First-principles data

Formula  Case  Method  Remark  Result
Mo(110), with half a layer of O in threefold hollows (2×1), then modified (added Cl: 7.2 per nm²)  recoil ejection of Cl from the surface, 3.317 eV Cl recoil perpendicular to and away from the surface, outermost site, 3 Cl–Mo surface bonds, cell area 1.12 nm², 0 K, one run  r2SCAN molecular dynamics  the fragment may still share charge with the slab where its flight was stopped  force pulling the Cl back (at 13.99 fs) 1.52 eV/Å; force pulling the Cl back (at 26.3 fs) 1.43 eV/Å; force pulling the Cl back (at 43.5 fs) 1.07 eV/Å; force pulling the Cl back (at 64.5 fs) 0.67 eV/Å; force pulling the Cl back (at 85.5 fs) 0.33 eV/Å
amorphous HfO2 with 6.7 OH per nm², then modified (added HCl: 0.8 per nm²)  recoil ejection of Cl from the surface, single trajectory, Cl bonded to 1 surface Hf atom and 1.27 Å lower than the highest atom, given 6.928 eV of kinetic energy along the outward normal, 1.19 nm² supercell, T = 0 K  r2SCAN molecular dynamics  a learned potential made the glass  force pulling the Cl back (at 67.2 fs) 0.67 eV/Å